According to r2SCAN-L, Hf2Ta2V3C7 (R3m, no. 160) has a density of states within about 0.4 eV of the Fermi energy of 0.380 states/eV per atom.